Simulation summary

[PBEsol+D3(BJ)] digallium pentatelluride (Ga2Te5) (I4/m, #87), Na_Te (4-fold site), 1/20 substitution (remark: doubtful: it includes the strain energy of another functional's geometry): substitution energy E_sub = -0.85 eV
[PBEsol] fergusonite gadolinium niobate, Pt_Nb, 1/4 substitution: a = 6.947 Å, lattice constant b = 10.94 Å, lattice parameter c = 5.067 Å, average distance from the dopant site to its 4 nearest neighbors = 1.948 Å, lattice volume change on a per-atom basis = -0.401 %
[PBEsol] α-FeSO4 (Cmcm), neutral Fe vacancy, 36-atom cell (remark: doubtful: it relaxed to a cell whose proportions differ from the given one's by over 8%): electronic DOS in a window of about ±0.4 eV centered on the Fermi energy = 0.365 states/eV per atom, DOS spin polarization near EF = -99.94 %, net spin magnetic moment per cell = 22 Bohr magnetons, maximum spin magnetic moment on a single atom = 3.707 Bohr magnetons
[HSE06] Ni3AsS, slab cut parallel to the (010) plane, roughly 13 angstroms thick, using the ordered phase's crystallographic axes, outermost sulfur atoms replaced by selenium: electronic DOS in a window of about ±0.2 eV centered on the Fermi energy = 0.471 states/eV per atom